Q: What does DFT (r2SCAN) give for Al3Au6Cu (space group P2_1/m)?
A: The Bader partial charge averaged over Cu sites is 0.17 e, the Bader partial charge averaged over Au sites is -0.97 e and the Bader partial charge averaged over Al sites is 1.89 e.